Calculated properties

tetragonal CuPS3 (P42/mnm, tetragonal), +3.6% strain applied along the [001] axis
functional: r2SCAN+D4
E(ε) − E(0): 5.154 meV/atom
uniaxial stress σ (positive in tension): 2.343 GPa

full-Heusler FeCo2Ge, +1.6% strain along [111], no Poisson relaxation
functional: MACE-MPA-0 (machine-learned potential)
E(ε) − E(0): 3.598 meV/atom
uniaxial stress σ (positive in tension): 5.947 GPa

orthorhombic ScIrGa2 (Cmcm, orthorhombic), -1.5% strain applied along the [010] axis
functional: PET-OMat-S (machine-learned potential)
E(ε) − E(0): 1.458 meV/atom
uniaxial stress σ (positive in tension): -1.725 GPa

face-centered cubic Au, under biaxial strain of -3% in the (111) plane
functional: r2SCAN+rVV10
remark: doubtful
E(ε) − E(0): 17.37 meV/atom

rhombohedral Na2TaBiO6 (R3, rhombohedral), under biaxial strain of +1.6% in the (0001) plane, other dimensions fixed
functional: rev-vdW-DF2
E(ε) − E(0): 5.218 meV/atom
average in-plane stress (tensile positive): 4.344 GPa

CaIn2O4 (Fd-3m), -3.6% biaxial strain in the (001) plane, other dimensions held
functional: PBEsol
E(ε) − E(0): 34.20 meV/atom
average in-plane stress (tensile positive): -11.48 GPa

monoclinic InSe (C2/m), +2.25% shear strain between [010] and [100]
functional: rev-vdW-DF2
E(ε) − E(0): 0.952 meV/atom
shear stress component: 0.503 GPa

Ba6Se3TeS2 (C2/m), -2% biaxial strain in the (001) plane
functional: r2SCAN
E(ε) − E(0): 7.586 meV/atom
average in-plane stress (tensile positive): -1.703 GPa